First-principles data

Mn6OsTc in P-6m2, (20-21) facet, no spin | DFT (PBEsol) | γ_surf 3.42 J/m²